First-principles data

formula	space group	case	experiment	theory	remark	result
tetragonal Ag8 Pd1	I4/mmm	-	-	PET-MAD-S 1.6 (machine-learned potential)	-	volume 17.2 Å³/atom
orthorhombic Ba1 Ca1 S3 Zn1	Cmcm	neutral Ca self-interstitial (Ca(i)), 36-atom host supercell, chemical potentials taken from the elemental phases	-	PBEsol	-	defect formation energy 1.43 eV
orthorhombic Au4 Br3 F1	Cmm2	neutral vacancy on the F sublattice (V(F)), 32-atom host supercell, chemical potentials taken from the elemental phases	-	HSE06+D3(BJ)	doubtful: it includes the strain energy of another functional's geometry	defect formation energy 2.96 eV
Co3Ni	Pmmn	-	-	HSE06	doubtful: the cells may be in different spin or electronic states, so their differences needn't come from the stated change	electronic DOS in a window of about ±0.2 eV centered on the Fermi energy 0.378 states/eV per atom; degree of spin polarisation around E_F -49.58 %; highest spin magnetic moment among all atomic sites 2.062 Bohr magnetons
orthorhombic tin(IV) oxide (SnO2)	Pnma	(001) facet, d_slab = 5.6 Å	SnO2 (P42/mnm): electron affinity 4.8 eV	r2SCAN+D3(BJ)	-	conduction band minimum below the vacuum level 6.21 eV
tetragonal Co2 Si1 Zn1	P4/mmm	(110) facet, d_slab = 7.6 Å	-	SevenNet-l3i5 (machine-learned potential)	-	surface energy σ 1.52 J/m²
tetragonal La1 Ni5 Sc4	P4/mmm	-	-	MACE-MPA-0 (machine-learned potential)	-	volume 17.1 Å³/atom
tetragonal Ag1 K1 Se1	P4/nmm	(100) facet, d_slab = 4.4 Å	-	TM	doubtful: it includes the strain energy of another functional's geometry	surface energy σ 0.43 J/m²
orthorhombic tin(II) oxide (SnO)	Pca2_1	Cu dopant on a Sn site (Cu(Sn)), substitution level 1/16	-	HSE06	-	calculated HOMO-LUMO energy gap ΔE_HL 1.547 eV; net μ_spin per cell 1 Bohr magnetons; highest spin magnetic moment among all atomic sites 0.710 Bohr magnetons
Nb5VMoMn	Amm2	-	-	BEEF-vdW	doubtful: it includes the strain energy of another functional's geometry	ΔE_mix vs. Cmmm Nb6MoMn and Cmmm V6MoMn 17.25 meV/atom
Sr3TaAl2O9	P-3m1	Ca substituting for Sr (site 2 of 2), 1 in 9	-	r2SCAN+SOC	doubtful: it includes the strain energy of another functional's geometry	ΔE_sub 0.22 eV
full-Heusler TiRu2Si	-	-	-	SCAN	-	volume 13.1 Å³/atom
Nb2Al3	Fdd2	Zn substituting for Al (10-fold site), 1 in 18	-	GAM	-	ΔE_sub 0.37 eV
tetragonal Cu1 Ga1 Y2	P4/mmm	Sn dopant on a Ga site (Sn(Ga)), substitution level 1/8	-	BEEF-vdW	-	electronic DOS in a window of about ±0.4 eV centered on the Fermi energy 0.731 states/eV per atom
AgCu2PS4	I-42m	Mn substituting for Cu, 1 in 8	-	LDA+U	-	calculated largest gap near E_F 1.232 eV; calculated HOMO-LUMO energy gap ΔE_HL 0.000 eV
orthorhombic Au1 In4 Ir1 Sr2	Amm2	-	-	PET-OMat-S (machine-learned potential)	-	E_f -0.48 eV per atom
trigonal C2 Hf1 N1 Ti2	P3m1	(11-20) facet, d_slab = 9.3 Å	-	rev-vdW-DF2	-	calculated VBM–CBM gap 0.00 eV
rhombohedral ordered Hg0.6Zn0.4Te	R3m	-	-	SevenNet-0+D3(BJ) (machine-learned potential)	-	volume 32.1 Å³/atom
rhombohedral Co6 Nb1 Ta6	R-3m	-	-	PBEsol	-	volume 13.8 Å³/atom
monoclinic Ni2 Pd1 Se2	C2/m	Mg dopant on a Ni site (Mg(Ni)), substitution level 1/16	-	r²SCAN	-	ΔE_sub -1.16 eV
SnZnS2	Cm	-	-	rVV10	doubtful: it relaxed to a cell whose proportions differ from the given one's by over 8%	orientationally averaged effective hole mass (harmonic average) 0.408 m_e; isotropic shear modulus μ (Hill approximation) 17.30 GPa; E_VRH 43.68 GPa; Voigt-Reuss-Hill Poisson ratio ν_VRH 0.263
MnFe3Co2	Cmmm	(010) surface, 11.9 Å film	-	vdW-DF-cx	-	electron work function 4.57 eV
cubic Mg2 Sc1 Zn1	F-43m	neutral vacancy on the Sc sublattice (V(Sc)), 32-atom supercell	-	HSE12s	-	electronic DOS in a window of about ±0.4 eV centered on the Fermi energy 0.388 states/eV per atom
trigonal C2 Hf3 N4 Zr3	P3m1	neutral vacancy on the C sublattice (V(C)) (next to 6 Zr), 36-atom host supercell, chemical potentials taken from the elemental phases	-	vdW-DF3-opt1	doubtful: it includes the strain energy of another functional's geometry	defect formation energy 1.73 eV